* rock salt GaN, +0.75% isotropic strain within the (110) plane: HSE06 calculated Eg (direct) 4.003 eV, strain-induced change in total energy 1.868 meV per atom, direction-averaged in-plane stress σip (positive for tension) 4.262 GPa [experiment: unstrained GaN (hexagonal, P63mc): band gap 3.4 eV]
* Mg2SnGeP4 [I-4]: GW (G₀W₀@HSE06) calculated Eg (direct) 2.538 eV
* TlPtAsO6 [P312]: HSE06 calculated Eg (direct) 2.010 eV
* Sc2TlInSe4 [P2/m]: r2SCANh calculated Eg (direct) 1.109 eV
* Cu2HgSnS3Te [Cm], +1.8% [001]/[010] shear strain: HSE06 (remark: doubtful) calculated Eg (direct) 0.525 eV
* C5Cl2BrI2N [P21/c]: r2SCAN+D3(BJ) calculated Eg (direct) 2.971 eV
* CaO6I2 [C2/c]: HSE06 calculated Eg (direct) 4.783 eV
* Mg3BN3 [P4/mmm], +0.75% isotropic strain within the (100) plane: evGW@r2SCAN calculated Eg (direct) 2.302 eV
* CsAgPtF6 [P312]: DD-r2SCANH calculated Eg (direct) 6.765 eV
* alpha-Mg2V2O7, -3% [010] uniaxial strain: r2SCANh calculated Eg (direct) 4.551 eV, strain-induced change in total energy 4.919 meV per atom, axial stress under uniaxial loading (tensile positive) -4.474 GPa
* HfGeN2O [Cc]: evGW0@PBEsol calculated Eg (direct) 5.030 eV
* Y3AlTe6 [R-3], at 2 GPa: r2SCAN calculated Eg (direct) 1.370 eV